Calculated properties

Crystal  Case  Functional  Remark  Result
bare (0001)-oriented ruthenium surface  C atom (bonded to 2 H, C and Ru) of intact adsorbed RuCpEt(CO)2, 0.99 nm⁻² coverage  r2SCAN+rVV10  at best metastable, as a reacted form is lower  bond length C-H 1.09 Å; bond length C-C 1.51 Å; bond length C-Ru 2.23 Å; height above the adsorbate-free surface's top heavy atom 3.5 Å
amorphous InGaZnO4 of low density (5.24 g/cm³)  O atom (bonded to 1 In and 2 Ga; 3.12 Å from the defect) at an O vacancy (charge +2; the missing O was bonded to 2 In and 1 Ga; nearest metals In at 2.4 Å, Ga at 2.5 Å, In at 2.6 Å, Ga at 3.2 Å and In at 3.4 Å)  r2SCAN  such values missed their lab check; a learned potential made the glass  quadrupole coupling C_Q of ¹⁷O 5.46 MHz; field-gradient asymmetry η 0.73
amorphous Si3N4 with 4.3 NH2 and 4.3 NH per nm²  inhibitor layer of 1-octanethiol (bound by OctSH + NH2* → C8H17S* + NH3), 1.16 nm² cell, 0.9 molecules per nm²  r2SCAN+rVV10  one patch of a glass that a learned potential made; the slab has a lower form; this layer may not form  fraction of the surface covered by the molecules' van der Waals spheres 0.48; diameter of the widest opening 5.6 Å; mean height of the molecules' top atoms above the surface 4.4 Å
C-type Y2O3  Al interstitial  r2SCAN  -  distance from the Al atom to its nearest neighbour, O (charge +3) 1.75 Å
CO2/SiO2 (single molecule on a pristine free-standing hexagonal bilayer)  in the van der Waals well  r2SCAN+rVV10  -  distance of its centre of mass from the sheet's mid-plane 4.55 Å; acute angle between the molecule's axis and the sheet's normal 65 degrees; Bader charge of the molecule -0.01 e; shortest distance from the molecule's C to the sheet's O 3.02 Å; shortest distance from the molecule's C to the sheet's Si 3.58 Å; shortest distance from the molecule's O to the sheet's Si 3.58 Å
SiMe3Cl adsorbed on bare monoclinic ZrO2(-111)  molecularly adsorbed at 0.75 per nm²  r2SCAN+rVV10  at best metastable, as a reacted form is lower in r2SCAN+rVV10  net Bader charge on the adsorbate 0.02 e; vacuum level shift on adsorption -0.80 eV
Si(100)-(2×1), with one H on each dimer atom  etch step (*Si)2(*SiH)SiH + NH3(g) → (*Si)2SiH(NH2) + *SiH2 (NH3 breaking the Si-Si dimer bond), 1.18 nm² cell  rev-vdW-DF2//r2SCAN+rVV10  not checked against measurements  adsorption energy before reaction (negative if bound) -0.20 eV; reaction energy (from the separated reactants to the product) -0.30 eV
cassiterite (SnO2)  F substituting for O adjacent to a Sn monovacancy, charge -2, spin 1/2, about C1 symmetry, nucleus: Sn with 6 O at 1.93 to 2.12 Å, 2.1 Å from the atom with the most spin  PBEsol on HSE06 geometries  -  net spin on the atom (in its Voronoi cell) -0.006 electrons
bimolecular gas-phase addition step HCl + MoOCl4 → Mo(OH)Cl5  -  r2SCAN-D4//ωB97X-D3(BJ)  not checked against measurements  reaction enthalpy at 298 K 57.0 kJ/mol
gaseous HfCl3(OPh)  name: trichloro(phenoxo)hafnium  ωB97M-V//ωB97X-D3(BJ)  -  Hf 5d share of the extra electron's orbital in the relaxed anion 60 %; Hf 6s share of the extra electron's orbital in the relaxed anion 24 %; Cl 3p share of the extra electron's orbital in the relaxed anion 7 %; share of the extra electron's orbital in the relaxed anion that lies outside the free atoms' occupied shells 8 %; root-mean-square radius of the extra electron's orbital in the relaxed anion 1.8 Å
Si dangling bond (backed by two Ge and one O) with added Cl near the interface of HfO2/SiO2 on Si0.75Ge0.25(001) strained to Si  interface 4: lower (001) face of Si0.75Ge0.25 abutting SiO2, 0.4 Å into Si0.75Ge0.25  HSE06  one site in one model  net spin moment (charge state 0) 0.00 μB; length of the Cl atom's shortest bond, to Si (charge state 0) 2.058 Å; intrinsic atomic orbital (IAO) charge of the Cl atom (charge state 0) -0.28 e
gaseous TiF⁺  triplet, cation of: titanium monofluoride  ωB97X-D3(BJ)  -  Ti-F distance 1.749 Å
Si0.5Ge0.5(100)-(2×1) with the dangling bond of each dimer atom saturated by one Cl  reaction Cl* + AsH3 → AsH2* + HCl, 1.22 nm² supercell  optB88-vdW//r2SCAN+rVV10  not checked against measurements; one random arrangement of the alloy  reaction energy (from the separated reactants to the adsorbed products) 0.23 eV; reaction energy (from the separated reactants to the separated products) 0.25 eV; desorption energy of the gaseous product 0.02 eV
splitting of chemisorbed SiH4 into adsorbed SiH3 and a hydrogen adatom on Si-terminated TaSi2(10-12)  -  harmonic transition-state theory on rev-vdW-DF2  this method missed its lab check on barriers  log10 of the forward rate constant in s⁻¹ (200 °C) 13.0; log10 of the forward rate constant in s⁻¹ (300 °C) 13.1; log10 of the forward rate constant in s⁻¹ (400 °C) 13.1; log10 of the backward rate constant in s⁻¹ (300 °C, per site at unit coverages) 9.0; log10 of the reaction probability per collision from the gas (300 °C) 0.0
CH adsorbed on Si/Ti-terminated Ti5Si3(0001)  surface cell area 1.44 nm²  optB88-vdW//rev-vdW-DF2  not checked against measurements; the surface itself rearranges; its magnetic state may differ from rev-vdW-DF2's; the program warned about an electronic state  mean formation energy per adsorbate (9.7 per nm², against CH4(g) and H2(g)) 1.21 eV
the gas-phase reaction CH3CH2CH2N(CH3)CH3 → CH3CH2CH2 + N(CH3)2  -  rev-vdW-DF2//PBE0-D3(BJ)  not checked against measurements  reaction enthalpy at 298 K 316.4 kJ/mol
Ta(NtBu)(NEt2)3 adsorbed on Ge(100)-(2×1), with one Cl on each dimer atom  molecularly adsorbed at 0.39 per nm²  rev-vdW-DF2//r2SCAN+rVV10  not checked against measurements; the gap nearly closes, so it's sensitive to the cell and method  adsorption energy (negative if bound) -0.72 eV
bare monoclinic HfO2(-111) slab  one impact of a neutral 25 eV H atom, incident along the normal, aimed at a point 0.1 Å from the highest Hf atom, on a line that passes 1.69 Å from O at the top and 0.10 Å from Hf 0.9 Å below the top, slab at 0 K, depths below the host's highest atom, negative above it  r2SCAN molecular dynamics  one trajectory, not a mean  depth of the projectile (at 0.1 fs) -2.81 Å; depth of the projectile (at 1 fs) -2.18 Å; depth of the projectile (at 1.9 fs) -1.55 Å; depth of the projectile (at 2.9 fs) -0.92 Å; depth of the projectile (at 3.8 fs) -0.30 Å; depth of the projectile (at 4.7 fs) 0.07 Å
product complex of the gas-phase protolysis Ni(CH2CHCH2)Cp + CH3OH → Ni(CH3O)Cp + CH3CHCH2  multiplicity: singlet  ωB97X-D3(BJ)  -  entropy at 298 K and 1 bar relative to the separated reactants -161.2 J/(mol K); total Hirshfeld charge on the first reactant's atoms 0.24 e
Zr(MeCp)2Me(OMe) adsorbed on hydroxylated α-Al2O3(0001), with 15.3 bridging OH per nm²  molecularly adsorbed at 0.73 per nm²  ωB97M-V//r2SCAN+rVV10  not checked against measurements  adsorption energy (negative if bound) -1.12 eV
polar orthorhombic (Pca21) HfO2 with Al on 6.25% of the cation sites and F on 3.12% of the anion sites  stress-free, one quasi-random Hf30Al2O62F2 cell, uniform polarization reversal with oxygen crossing the cation planes, through Pbcm  PBEsol  the same calculation in r2SCAN+rVV10 missed its lab check; real films switch at far lower fields  intrinsic coercive field from the path's steepest slope (forward) 15.9 MV/cm; intrinsic coercive field from the path's steepest slope (backward) 14.0 MV/cm
the reaction Ni(iPr-amd)2* → Ni(CH3CH(CH3)NC(CH2)NCH(CH3)CH3)(iPr-amd)* + H* on Ni/Si-terminated NiSi(111) precovered with 2.6 H per nm²  1.54 nm² cell, iPr-amd: N,N'-diisopropylacetamidinate  harmonic transition-state theory on optB88-vdW//rev-vdW-DF2  the same calculation in rev-vdW-DF2 missed its lab check on clean surfaces' barriers; the surface itself rearranges; the layer rearranges into a higher form than its reference, and a lower one may exist; may be too fast, as any rise to the separated fragments isn't counted  log10 of the forward rate constant in s⁻¹ (200 °C) 2.6; log10 of the forward rate constant in s⁻¹ (300 °C) 4.4; log10 of the forward rate constant in s⁻¹ (400 °C) 5.6
the gas-phase dissociative ionization e⁻ + pyrrole → C4H4N⁺ (SMILES C1=C[N]C=C1) + H + 2 e⁻  -  PBE0-D3(BJ)//ωB97X-D3(BJ)  a ground state's spin is unsure  thermochemical threshold energy at 0 K 13.21 eV
gaseous HfHF2⁻  singlet, anion of: difluorohydridohafnium  r2SCAN-D4//ωB97X-D3(BJ)  -  electronic energy of the triplet relative to the singlet 0.35 eV
an isolated pair of neutral Ar and Mn atoms  lowest electronic state found, positive if the Mn end is positive  scalar-relativistic r2SCAN  -  dipole moment (1.8 Å apart) -3.53 D; dipole moment (2 Å apart) -3.42 D; dipole moment (2.2 Å apart) -3.14 D; dipole moment (2.4 Å apart) -2.73 D; dipole moment (2.6 Å apart) -2.26 D; dipole moment (2.8 Å apart) -1.78 D
NiAl(110) with 1.1 F per nm² on its terrace  etch step *NiF + *F → NiF2(g) (the Ni is an adatom, and takes F from the terrace), 0.92 nm² cell  r2SCAN+rVV10  not checked against measurements; the saddle may be that of another motion  activation barrier 0.01 eV; reverse barrier (from the adsorbed products) 0.11 eV
Ga vacancy near the interface of Al2O3 on GaN(0001)  6.1 Å into the GaN from interface 1 (Ga-face (0001) GaN against Al2O3), site bonded to 4 N  HSE06  one site in one model; this method missed its lab check  vertical level above valence band of GaN (charge 0 to -1) 1.91 eV; relaxation energy after the vertical transition (charge 0 to -1) 0.51 eV; vertical level above valence band of GaN (charge -1 to 0) 0.89 eV; relaxation energy after the vertical transition (charge -1 to 0) 0.52 eV; mass-weighted displacement ΔQ between the charge states (0/-1) 2.6 amu^½ Å
oxygen vacancy (V_O) close to the interface between amorphous HfO2 and amorphous In3GaZn2O8  0.5 Å into the amorphous In3GaZn2O8 from interface 2, total charge 0, reaction: the O vacancy + H2 → 2 H on its cations  RPBE  one path at one site in one model; may include a change elsewhere in the stack; not checked against measurements  reverse barrier 0.76 eV
wurtzite AlN  Au substituting for Al, ground-state structure at each charge state q  DD-r2SCAN  not checked against measurements  relaxation volume (charge 0) 9.1 Å³; slope of the formation energy with tensile biaxial strain in the (001) plane (charge 0) -204 meV/%; slope of the formation energy with tensile strain under uniaxial stress along [100] (charge 0, minimum over orientations) -123 meV/%; slope of the formation energy with tensile strain under uniaxial stress along [100] (charge 0, maximum over orientations) -47 meV/%
antipolar orthorhombic Pbca HfO2 with 4.69% uncompensated O vacancies on the O sites  variable-cell relaxation to zero stress, Hf32O61 supercell  PBEsol  not checked against measurements  energy relative to the polar Pca21 phase -17.7 meV per formula unit
amorphous In-Ga-Zn oxide (In:Ga:Zn = 2:3:1)  H atom (no metal; nearest O at 2.27 and 2.44 Å; H at 0.748 Å) at an O vacancy holding two H (charge +1; as H2; the missing O was bonded to 1 In, 2 Ga and 1 Zn; nearest metals Ga at 2.1 Å, Ga at 2.3 Å, In at 2.4 Å, Zn at 2.8 Å and Ga at 3.4 Å)  r2SCAN  a learned potential made the glass; this form is never the stable one in HSE06  net s spin on the atom (in its PAW sphere) 0.005 electrons
F at the Σ5 (210)[001] symmetric tilt grain boundary of Ir (fcc)  sitting substitutionally on Ir positions, solute excess counted as 1.21 solute atoms per nm²  LAK + Landauer transport  the same calculation in r2SCAN missed its lab check on pure metals' clean boundaries; may not be converged  specific resistance added to the clean boundary's 0.159 fΩ m²; specific resistance 0.647 fΩ m²; mean electron reflection probability 56.6 %; Landauer conductance per area 0.8758 ×10¹⁵ S/m²